interstitial H in amorphous InGaZnO4 of low density (5.24 g/cm³) by HISS (remark: a learned potential made the glass; not checked against measurements; in r2SCAN it would probably ionise first at some sites) -> standard deviation over sites of the lowest single-hop migration barrier for H moving between metal atoms, charge state -1 0.29 eV